DFT results

Task: estimate the rev-vdW-DF2 result for HCOO adsorbed on Ru(10-15) precovered with 1.2 dmpd per nm² (1.69 nm² cell, dmpd: 2,4-dimethylpentadienyl) (remark: this method missed its lab check on clean surfaces; the clean surface's cell may differ in width).
Answer: adsorption energy difference from the bare surface (positive if weaker) 0.07 eV